DFT results

Sb2S3, sheet, +1.6% uniaxial strain along a shortest lattice vector | HSE06@PBE | computed band gap: 1.89 eV
Hf3NbO8 in P-4m2, -2.25% biaxial strain in the (001) plane | PET-OMat-S (machine-learned potential) | energy relative to the unstrained cell: 19.85 meV/atom | mean in-plane stress, positive in tension: -13.03 GPa